We ran DFT-r2SCAN on the (11-20) surface of Ru2Ir2CuAl3 [R-3m] (6.3 Å film) and found that its mean distance to the nearest neighbour is 2.529 Å, its distance between the film's outermost nuclei is 4.373 Å and its shortest distance between two atoms is 2.489 Å.
We ran DFT-HSE06 on the (1 1 0) surface plane of cesium hexafluorotitanate(IV) [Fm-3m] (9.5 Å film) and found that its mean distance to the nearest neighbour is 2.150 Å, its distance between the film's outermost nuclei is 8.885 Å and its shortest distance between two atoms is 1.840 Å.